DFT results

With PBE, we obtain for t-HfO2 (remark: doubtful) an energy relative to the fluorite structure of -25.85 meV/atom.

With r2SCAN+rVV10, we obtain for anatase-type ZrO2 (remark: doubtful: it includes the strain energy of another functional's geometry) an energy relative to the fluorite structure of 30.74 meV/atom.